Simulation summary

Compound & Case & Theory & Remark & F 1s binding energy shift relative to F bonded to Mo in gas-phase MoF$_6$ [eV] \\
\hline
fluorinated m-HfO$_2$(001) with 7.6 bridging F/nm² & F atom (bonded to Mo; F-Mo 1.80 Å; one of 2 alike) of intact adsorbed MoF6, θ = 0.95 nm⁻² & HSE06 ΔSCF on r²SCAN+rVV10 geometries & not checked against measurements; one of several forms of this termination; the surface is metastable, as it has a lower form; partly dissociated, with a bond stretched by over 18%; at best metastable, as a reacted form is lower; less sure, as electrons probably drifted into a level that the hole pulls down & -1.14 \\